formula & space group & case & method & a [angstrom] & c lattice constant [angstrom] & volumetric mass density [g cm⁻³] & average distance from each atom to its closest neighbor [angstrom] & distance from silicon to the closest atom in its first coordination shell [angstrom] & longest center-to-vertex distance in the Si coordination polyhedron [angstrom] \\
\hline
wurtzite SiGe & P6$_{3}$mc, No. 186 & +2.4% uniaxial strain parallel to [11$\bar{2}$0] & PBEsol & 3.918 & 6.444 & 3.848 & 2.403 & 2.403 & 2.423 \\